formula	symmetry	method	result
schafarzikite-type MnSb₂O₄	-	Boltzmann equation in r²SCAN+U	κC/(κP + κC) at room temperature (r2SCAN+U phonon BTE) 13.33 %; average frequency-normalised phonon broadening at room temperature from r2SCAN+U Boltzmann transport calculations 2.59 %
KNiAsO4	R-3	Boltzmann equation in r²SCAN+U	κC/(κP + κC) at room temperature (r2SCAN+U phonon BTE) 4.85 %; mean phonon Γ/ω (r2SCAN+U, 300 K) 1.9 %